We ran r²SCAN+rVV10 on Zr2Ag9As5 (space group P21/m) (no spin) and found that its V/N is 18.4 Å³/atom.

When InGeSi (space group Cmcm) is calculated with r²SCAN, the V/N is 23.2 Å³/atom.

We ran r²SCAN+U+rVV10 on BiGa3O6 (space group Pna21) (no spin) and found that its V/N is 11.7 Å³/atom.

When PdGa2Se4 (space group C2/m) is calculated with r²SCAN+rVV10, the V/N is 24.1 Å³/atom.

When TaCo4Ge4 (space group P21/m) is calculated with r²SCAN, the V/N is 13.4 Å³/atom.

We ran r²SCAN on HfMoSb (space group I4/mmm) and found that its V/N is 21.1 Å³/atom.

When HgReCl6 (space group P-31c) is calculated with r²SCAN+rVV10, the V/N is 26.4 Å³/atom.

When TiNb2O3 (space group P4/mmm) is calculated with r²SCAN, the V/N is 12.1 Å³/atom.